Simulation summary

Be incorporated into Al8Ga28N36; HSE06 with charge correction, and PBE+U band edges corrected to HSE06; defect level position above Ev: 0.6208 eV